DFT results

CuMo2F8 in P2/m by r²SCAN+U -> density 4.34 g/cm³, energy above competing phases 78 meV/atom